Simulation summary

NiRu [No. 166], Al(Ni) center, 1 out of 16 by DFT-LDA (remark: doubtful: it includes the strain energy of another functional's geometry) → substitutional energy -1.56 eV
Hf3TaC4 [R-3m], Cl substituting for C (next to 6 Hf), 1 in 16 by SCAN (remark: doubtful: it includes the strain energy of another functional's geometry) → substitutional energy 1.59 eV